Within DFT (r2SCAN), Hf1 Li2 N2 in P3̄m1 is found to have a mean energy of the longitudinal polar phonons of 72 meV. Within DFT (PBEsol), C1 O1 Ti2 in R3̄m is found to have a logarithmic mean energy of the phonons that couple of 37.2 meV, a London penetration depth without defects of 39 nm, a coherence length without defects of 697 nm, a spread of the superconducting gap over the Fermi surface of 64 % and a product of λ and the phonons' mean square energy of 804 meV². Ca1 Co2 O6 Pt1 in Cmmm was studied in DFT (r2SCAN), where its magnetic moment equals 0.2 μB/atom. Within anisotropic Eliashberg theory in PBEsol, Au1 H1 Pd1 Pt1 in I4mm is found to have a superconducting temperature by anisotropic Eliashberg theory of 0.0 K. Within hybrid DFT (HSE06), Ca3 S4 Sn1 in Pm3̄m is found to have a magnetic moment of 0.0 μB/atom. Cl1 O6 Ta1 Te2 in R3̄m was studied in r2SCAN+rVV10 (remark: without LO-TO splitting), where its highest zone-center phonon equals 1033 cm-1. Within time-dependent LDA, Br2 Cr1 in P4₂/mnm is found to have a main peak of electron energy loss by TDDFT of 19.7 eV. Within DFT (PBEsol), Ac2 Mg1 O6 Zr1 in P2₁/c is found to have a density of 8.14 g/cm³.